DFT results

At the r2SCAN meta-GGA level, TaBiSr2O6 in P21/c shows an average nearest-neighbor distance at the 6-coordinate Sr site of 2.595 Å.
According to DFT (PBEsol), ordered Ca0.5Sr0.5O2 in C2/m has an average nearest-neighbor distance at the 6-coordinate Sr site of 2.508 Å.